First-principles data

PET-OMat-S+D3(BJ) (machine-learned potential) run on BiSbTe3 in R3m, sheet, 1 layer finished: energy of cleavage = 0.39 J/m^2